compound, space group, case, theory, remark, effective mass of electrons [m_e], measured
monoclinic ordered SnGe₀.₅Si₁.₅N₄, No. 6, -, DFT-PBEsol, -, 0.33, -
cubic BaCaFeH₆, No. 216, -, DFT-PBEsol, -, 1.31, -
trigonal ordered GaP₀.₅As₀.₅, No. 156, -, r2SCAN+D3(BJ), -, 0.18, -
cubic cesium sodium yttrium chloride, No. 225, at 1 GPa, revPBE, -, 1.42, -
Na3BN2, P21/c, -0.8% biaxial strain in the (100) plane, revTPSS, -, 0.44, -
monoclinic CdH₂O₄Ti, No. 6, -, PBE+U, -, 1.29, -
tetragonal Al₂AsBi, No. 115, -, DFT (r2SCAN), -, 0.07, -
cubic ordered AlSb₀.₂₅As₀.₇₅, No. 215, -, PBE+D3(BJ), -, 0.13, -
monoclinic ordered Hf₀.₅Zr₀.₅GeO₄, No. 12, +1% uniaxial strain along [010], DFT-PBE, -, 0.34, -
monoclinic ordered Sn₀.₅Ge₀.₂₅Si₀.₂₅O₂, No. 6, "+3% biaxial strain in the (001) plane, other dimensions held", DFT-PBEsol, -, 0.19, -
monoclinic ordered Si₁.₅Ge₁.₅N₄, No. 6, -, DFT (LDA), -, 0.44, -
orthorhombic tridymite (silicon dioxide), No. 20, +1.5% uniaxial strain along [010], DFT-PBEsol, -, 0.56, "SiO2 (amorphous): electron mass 0.5 m_e (film, tunnelling effective mass, thermally grown thin oxide, Fowler-Nordheim tunnelling)"
Sc2GeSiO7, C2/m, C2/m order with 100% unlike pairs, DFT-PBEsol, -, 2.01, -
monoclinic ordered CdS₀.₁₂₅Se₀.₈₇₅, No. 6, -, DFT-PBE, -, 0.08, -
monoclinic AlGa₂N₃, No. 8, +3% uniaxial strain along [100], DFT-PBE, -, 0.19, -
GaAlO3, Cm, "-2.4% biaxial strain in the (100) plane, other dimensions held", DFT-PBEsol, -, 0.33, -
trigonal cesium hexafluorostannate, No. 164, -, DFT (LDA), -, 0.62, -
palladium ditelluride, -, "2D slab, +1% biaxial strain in its plane", GLLB-SC, -, 0.49, -
rhombohedral AlInO₃, No. 155, +0.75% uniaxial strain along [1-100], DFT-PBEsol, -, 0.26, -
rhombohedral CuHfInO₆Ti, No. 146, -, DFT (r2SCAN), doubtful, 2.34, -
Sr2AlNbO6, P4/mmm, -, DFT-PBEsol, doubtful, 0.40, -
rhombohedral Al₂GaO₆Sc, No. 146, "-2.25% biaxial strain in the (0001) plane, other dimensions held", GLLB-SC, -, 0.51, -
cubic RuTeTi, No. 216, "+4.5% biaxial strain in the (111) plane, other dimensions held", rSCAN, doubtful, 0.72, -
tetragonal CsInS₂, No. 122, -, DFT (LDA), -, 0.33, -